AlGaSe3 (space group #36) by derived from a calculation of effective masses (r2SCAN on HSE06+D3's structure, without spin-orbit coupling) -> r2SCAN hole effective mass averaged in the layer plane 1.62 m_0
hafnium nitride bromide (space group #59) by derived from a calculation of effective masses (r2SCAN on HSE06+D3's structure, without spin-orbit coupling) -> r2SCAN hole effective mass averaged in the layer plane 0.44 m_0
SnGeI4 (space group P21) by derived from a calculation of effective masses (r2SCAN on HSE06+D3's structure, without spin-orbit coupling) -> r2SCAN hole effective mass averaged in the layer plane 0.31 m_0
Mo2Te6W (space group #160) by derived from a calculation of effective masses (r2SCAN on HSE06+D3's structure, without spin-orbit coupling) -> r2SCAN hole effective mass averaged in the layer plane 1.32 m_0
Si3H2S (space group C2/m) by derived from a calculation of effective masses (r2SCAN on HSE06+D3's structure, without spin-orbit coupling) -> r2SCAN hole effective mass averaged in the layer plane 0.25 m_0
β-hafnium nitride chloride by derived from a calculation of effective masses (r2SCAN on HSE06+D3's structure, without spin-orbit coupling) -> r2SCAN hole effective mass averaged in the layer plane 1.31 m_0